At the transition-state theory on r2SCAN+rVV10 level, the reaction WF6 → WF5* + F* at a full inhibitor layer of (dimethylamino)trimethylsilane (bound by SiMe3(NMe2) + H* → SiC3H9* + C2H7N; 2.8 per nm²) on amorphous SiO2 with 4.1 OH per nm² (1.45 nm² cell, gas at 10 Pa) (remark: not checked against measurements; from a constrained structure, not a true saddle; includes a rearrangement of the surface; one patch of a glass that a learned potential made; the product can fall back, so it assumes a further step that takes 1 s; the slab has a lower form; with estimated vibrations) shows a log10 of the site-normalised net rate (s⁻¹) at 250 °C, parallel reactions not considered of -17.7, a log10 of the site-normalised net rate (s⁻¹) at 400 °C, parallel reactions not considered of -17.0 and a log10 of the site-normalised net rate (s⁻¹) at 550 °C, parallel reactions not considered of -16.5.